Simulation summary

Rh4CuAl5 (space group P4/mmm, No. 123), Co_Rh (site 2 of 2), sublattice concentration 1/16
functional: r2SCAN
cell parameter a: 2.957 angstrom
lattice parameter c: 14.95 angstrom
average nearest-neighbor distance at the 8-coordinate dopant site: 2.533 angstrom
lattice volume change on a per-atom basis: -0.666 %

Ta2O5 (space group Cmmm, No. 65), H_O (site 3 of 3), 5% H substitution
functional: r2SCAN
cell parameter a: 3.859 angstrom
unit-cell edge length b: 13.03 angstrom
lattice parameter c: 3.847 angstrom
average nearest-neighbor distance at the 2-coordinate dopant site: 2.008 angstrom
lattice volume change on a per-atom basis: 0.215 %